{"compound": "In₃BN₃P", "space_group": "P3m1, trigonal", "system": "biaxially strained by +2% in the (112̄0) plane, cell otherwise fixed", "method": "N12", "remark": "doubtful: the smearing may have much effect on the result; without LO-TO splitting", "highest-frequency Γ mode without LO–TO splitting [cm^-1]": 889}
{"compound": "CaRhNiSi2", "space_group": "I-4m2", "system": "+1.2% uniaxial strain along [110]", "method": "DFT (PBEsol)", "remark": "without LO-TO splitting", "highest-frequency Γ mode without LO–TO splitting [cm^-1]": 391}